Computed values

compound & system & functional & remark & O 1s core-electron binding energy (CEBE) from the adsorbate-free substrate's vacuum level on a scale anchored to one measured line [eV] & XPS chemical shift of O 1s from the substrate component [eV] \\
\hline
OH-terminated α-cristobalite SiO$_2$(101) bearing 4.9 single Si–OH groups per square nanometer & surface O atom (bonded to Si, and to Si of the adsorbate; 0.3 Å below the adsorbate-free surface's top heavy atom) beside the adsorbed product of the step O-SiMe3* + O3 → O-SiMe2(CH2-OOOH)* (earlier: SiMe3(NMe2) binds at O-H and loses NMe2 as HNMe2), coverage 0.61 per nm² & PBEsol ΔSCF on r²SCAN+rVV10 geometries & its lab check passed, but had no case like this; the product may have lower forms & 537.60 & -0.35 \\